Computed values

Compound, Symmetry, Case, Method, Remark, Resonant frequency of phonon–defect scattering [THz]
3C-SiC, F-43m, "H on C's site, neutral, 1 unpaired electron, H relaxed off the site", r²SCAN + T-matrix, not checked against measurements; leaves out scattering by the defect's spin or reorientation, 4.8